Simulation summary

At the r2SCAN, corrected for spin-orbit coupling level, calcium pyrotantalate (space group C2, #5) shows an energy of formation of -3.31 eV/atom.
At the rev-vdW-DF2 level, CaZn2 (space group Imma) shows an elastic constant C33 of 70.6 GPa, an elastic constant C44 of 22.2 GPa and an elastic constant C66 of 16.4 GPa.